{"formula": "CoRhAsO6", "sg": "P-31c, #163", "case": "for T = 300 K", "xc": "r2SCAN+U", "cutoff frequency for 50% of the phonon heat transport in 100 nm grains [cm^-1]": 113, "cutoff frequency for 90% of the phonon heat transport in 100 nm grains [cm^-1]": 232}
{"formula": "TlV3O8", "sg": "P21/m, #11", "case": "for T = 300 K", "xc": "r²SCAN", "cutoff frequency for 50% of the phonon heat transport in 100 nm grains [cm^-1]": 133, "cutoff frequency for 90% of the phonon heat transport in 100 nm grains [cm^-1]": 513}